DFT results

A full inhibitor layer of (dimethylamino)trimethylsilane (bound by SiMe3(NMe2) + H* → SiC3H9* + C2H7N) on non-crystalline TiO$_2$ with 4.1 surface OH groups per square nanometer (1.46 nm² cell, 3.4 molecules per nm²) was studied in r2SCAN+rVV10 (remark: one patch of a glass that a learned potential made), where its diameter of the widest opening once the most weakly held molecule is removed equals 3.0 Å, its fraction of the surface covered by the molecules' van der Waals spheres equals 0.91, its diameter of the widest opening equals 1.5 Å and its mean height of the molecules' top atoms above the surface equals 3.5 Å. Within r2SCAN+rVV10, a full inhibitor layer of pentanenitrile (bound by BuCN → C5H8N* + ½ H2) on TiN(100) (clean surface) (1.78 nm² cell, 2.8 molecules per nm²) is found to have a diameter of the widest opening once the most weakly held molecule is removed of 5.2 Å, a fraction of the surface covered by the molecules' van der Waals spheres of 0.88, a diameter of the widest opening of 2.0 Å and a mean height of the molecules' top atoms above the surface of 5.3 Å. Within r2SCAN+rVV10, a full inhibitor layer of ethanol (bound by EtOH + OH* → C2H5O* + H2O) on non-crystalline Al$_2$O$_3$ with 7.2 surface OH groups per square nanometer (1.11 nm² cell, 5.4 molecules per nm²) (remark: one patch of a glass that a learned potential made; the slab has a lower form) is found to have a diameter of the widest opening once the most weakly held molecule is removed of 3.6 Å, a fraction of the surface covered by the molecules' van der Waals spheres of 0.85, a diameter of the widest opening of 1.3 Å and a mean height of the molecules' top atoms above the surface of 2.5 Å. Within r2SCAN+rVV10, a full inhibitor layer of (dimethylamino)trimethylsilane (bound by SiMe3(NMe2) → SiC5H14N* + ½ H2) on clean Ru(0001) surface (1.57 nm² cell, 1.9 molecules per nm²) is found to have a diameter of the widest opening once the most weakly held molecule is removed of 7.6 Å, a fraction of the surface covered by the molecules' van der Waals spheres of 0.80, a diameter of the widest opening of 1.8 Å and a mean height of the molecules' top atoms above the surface of 5.4 Å. A full inhibitor layer of 1,2-ethanedithiol (bound by ethanedithiol → C2H5S2* + H*, opening a bond of the surface) on non-crystalline SiO$_2$ with 4.1 surface OH groups per square nanometer (1.45 nm² cell, 3.4 molecules per nm²) was studied in r2SCAN+rVV10 (remark: one patch of a glass that a learned potential made; sensitive to the site; the slab has a lower form; this layer may not form), where its diameter of the widest opening once the most weakly held molecule is removed equals 3.6 Å, its fraction of the surface covered by the molecules' van der Waals spheres equals 0.87, its diameter of the widest opening equals 2.1 Å and its mean height of the molecules' top atoms above the surface equals 3.5 Å. A full inhibitor layer of ethanol (bound by EtOH → C2H5O* + H*) on bare (001) face of TiSi$_2$ in the C54 structure (Strukturbericht notation) (1.57 nm² cell, 5.1 molecules per nm²) was studied in r2SCAN+rVV10 (remark: the slab has a lower form), where its diameter of the widest opening once the most weakly held molecule is removed equals 1.5 Å, its fraction of the surface covered by the molecules' van der Waals spheres equals 0.94, its diameter of the widest opening equals 0.9 Å and its mean height of the molecules' top atoms above the surface equals 4.8 Å. A full inhibitor layer of acetic acid (bound by AcOH + NH2* → C2H3O2* + NH3) on amorphous Si$_3$N$_4$ with surface densities of 4.3 NH$_2$ and 4.3 NH per nm² (1.16 nm² cell, 4.3 molecules per nm²) was studied in r2SCAN+rVV10 (remark: one patch of a glass that a learned potential made; the slab has a lower form), where its diameter of the widest opening once the most weakly held molecule is removed equals 3.4 Å, its fraction of the surface covered by the molecules' van der Waals spheres equals 0.73, its diameter of the widest opening equals 3.4 Å and its mean height of the molecules' top atoms above the surface equals 2.9 Å. Within r2SCAN+rVV10, a full inhibitor layer of FC6H4NH2 (bound by FC6H4NH2 → C6H5NF* + ½ H2) on clean Cu(111) surface (1.48 nm² cell, 5.4 molecules per nm²) (remark: the full layer is unfavourable at 200 °C and 100 Pa) is found to have a diameter of the widest opening once the most weakly held molecule is removed of 2.0 Å, a fraction of the surface covered by the molecules' van der Waals spheres of 1, a diameter of the widest opening of 0.0 Å and a mean height of the molecules' top atoms above the surface of 6.5 Å. Within r2SCAN+rVV10, a full inhibitor layer of FC6H4NH2 (bound by FC6H4NH2 → C6H5NF* + ½ H2) on clean W(110) surface (1.48 nm² cell, 2.7 molecules per nm²) is found to have a diameter of the widest opening once the most weakly held molecule is removed of 4.8 Å, a fraction of the surface covered by the molecules' van der Waals spheres of 0.96, a diameter of the widest opening of 1.0 Å and a mean height of the molecules' top atoms above the surface of 3.5 Å. A full inhibitor layer of ethanethiol (bound by EtSH + OH* → C2H5S* + H2O) on non-crystalline HfO$_2$ with 6.7 surface OH groups per square nanometer (1.19 nm² cell, 3.3 molecules per nm²) was studied in r2SCAN+rVV10 (remark: one patch of a glass that a learned potential made), where its diameter of the widest opening once the most weakly held molecule is removed equals 5.1 Å, its fraction of the surface covered by the molecules' van der Waals spheres equals 0.74, its diameter of the widest opening equals 2.4 Å and its mean height of the molecules' top atoms above the surface equals 2.6 Å. Within r2SCAN+rVV10, a full inhibitor layer of acetylacetone (enol) (bound by Hacac + OH* → C5H7O2* + H2O) on Cu$_2$O(100) surface bearing 5.6 bridging OH groups per nm², representing the native oxide of copper (1.43 nm² cell, 2.8 molecules per nm²) is found to have a diameter of the widest opening once the most weakly held molecule is removed of 3.9 Å, a fraction of the surface covered by the molecules' van der Waals spheres of 0.83, a diameter of the widest opening of 1.3 Å and a mean height of the molecules' top atoms above the surface of 4.2 Å.